First-principles data

rev-vdW-DF2 run on clean Ta(110), ordered monolayer of the phosphonic acid C4H11O3P (R-PO(OH)2 → RPO3* + H2, R = butyl), Γ = 3.72 molecules nm⁻², 2/cell finished: number of gauche defects in the tails = 0 per cell, average number of bonds between adsorbate and surface, N_b = 5 per molecule, average O–Ta bond length (molecule–surface) = 2.25 Å
rev-vdW-DF2 run on clean GaN(10-10), ordered monolayer of the phosphonic acid C4H11O3P (R-PO(OH)2 → RPO3H* + H*, R = butyl, H* on a surface anion), Γ = 4.06 molecules nm⁻², 2/cell (remark: protons moved, so the layer isn't quite the equation's product) finished: number of gauche defects in the tails = 0 per cell, average number of bonds between adsorbate and surface, N_b = 1.5 per molecule, average O–Ga bond length (molecule–surface) = 1.86 Å